Computed values

crystal & space group & system & method & remark & result \\
\hline
trigonal CoIn$_8$ & P31m, #157 & - & vdW-DF-cx & - & average DOS within approximately ±0.4 eV of the Fermi level 0.526 states/eV per atom \\
tetragonal Ca$_2$MgAu$_4$Ga$_3$ & P$\bar{4}$m2, #115 & Cu$_\text{Au}$ center (site 1 of 3), substituted fraction x = 1/16 & DFT (LDA) & - & average DOS within approximately ±0.4 eV of the Fermi level 0.461 states/eV per atom \\
NiSn2 & Fm-3m & neutral H interstitial, 24-atom cell & OFR2 & - & average DOS within approximately ±0.4 eV of the Fermi level 0.375 states/eV per atom \\
Ag3Cu2 & R-3m & Fe substituting for Cu (next to 3 Ag and 9 Cu), 1 in 16 & r2SCAN+rVV10 & - & average DOS within approximately ±0.4 eV of the Fermi level 0.309 states/eV per atom; DOS spin polarization near E$_F$ -10.44 %; net magnetic moment of the simulation cell (spin only) 2.889 μ_B; maximum site-projected spin moment 3.092 μ_B \\
orthorhombic Ba$_2$Au$_5$Ag$_5$ & Pmmm, #47 & neutral V$_\text{Ag}$ center (next to 3 Ag and 5 Au), 24-atom supercell & MGGAC & - & average DOS within approximately ±0.4 eV of the Fermi level 0.383 states/eV per atom \\
Li9MgCo2O3 & P-3m1 & - & DFT-PBEsol & doubtful: the run may have ended in a false, metastable or unconverged electronic or spin state & average DOS within approximately ±0.4 eV of the Fermi level 0.618 states/eV per atom; DOS spin polarization near E$_F$ -90.20 %; ΔE$_{mix}$ vs. Pm$\bar{3}$m Li$_3$MgO and Pm$\bar{3}$m Li$_3$CoO -21.53 meV atom⁻¹ \\
tetragonal Ti$_3$MoGa$_2$ & P4/mmm, #123 & In$_\text{Ga}$ center, substituted fraction x = 1/8 & hybrid DFT (HSE06) & - & average DOS within approximately ±0.4 eV of the Fermi level 0.417 states/eV per atom \\
monoclinic V$_2$Sn$_3$Te$_{10}$ & C2/m, #12 & - & BLYP & - & average DOS within approximately ±0.4 eV of the Fermi level 0.667 states/eV per atom; DOS spin polarization near E$_F$ 19.91 %; maximum site-projected spin moment 1.187 μ_B \\
TiNbCN & I41md & Mo substituting for Nb, 1 in 8 & r2SCAN+SOC & - & average DOS within approximately ±0.4 eV of the Fermi level 0.354 states/eV per atom \\
tetragonal Ba$_2$AuIn$_4$Ge$_3$ & P$\bar{4}$m2, #115 & Hg$_\text{In}$ center (site 3 of 3), Hg doping level: 12.5% & hybrid DFT (HSE06) & - & average DOS within approximately ±0.4 eV of the Fermi level 0.324 states/eV per atom \\
monoclinic Ba$_3$TaSn$_2$O$_9$ & P2/m, #10 & - & DFT-PBEsol & doubtful: the average over energy may be far from the value at the Fermi level itself, and can even change the other way & average DOS within approximately ±0.4 eV of the Fermi level 0.115 states/eV per atom \\
B19 MoIr & Pmma, #51 & - & DFT-PBEsol & - & average DOS within approximately ±0.4 eV of the Fermi level 0.697 states/eV per atom \\